Q: What does PBEsol+D3(BJ) give for InGaAlPTe3 [Cm, monoclinic] (remark: doubtful: it includes the strain energy of another functional's geometry)?
A: The enthalpy of mixing ΔH_mix from the Cm end members Ga2AlPTe3 and In2AlPTe3 is 1.343 meV atom⁻¹.